HfFe5 in F-43m, +1.2% [110] uniaxial strain / r2SCAN meta-GGA / V/N 13.4 Å^3/atom
ordered CdS0.8Se0.2 in Cm / r2SCAN meta-GGA / theoretical minimum direct band gap 1.373 eV